formula & space group & functional & remark & energy of mixing ΔE$_{mix}$ (reference states: Zn$_{3}$AsClI$_{2}$ and Mg$_{3}$AsClI$_{2}$, both in space group Pm) [meV atom⁻¹] \\
\hline
monoclinic AsClI2MgZn2 & Pm, no. 6 & Hartree-Fock & doubtful: it includes the strain energy of another functional's geometry & -35.62 \\